Simulation summary

CaV2O6 in C2/m was studied in PBEsol, where its theoretical smallest direct gap equals 2.808 eV.

Within r2SCAN+SOC, Au3Pd in I4/mmm (on the lattice of Au3Cu) is found to have a density of states within about 0.2 eV of the Fermi level of 0.299 states/eV per atom.